Computed values

Task: estimate the HSE06 result for Sn on Zn's site with added H near the interface of amorphous Al2O3 on ZnO(11-20) (ZnO side of interface 1, d = 2.3 Å) (remark: one site in one model; one charge is only metastable; this method missed its lab check).
Answer: Fermi level position above the ZnO VBM where the stable charge state changes between +3 and +2 2.95 eV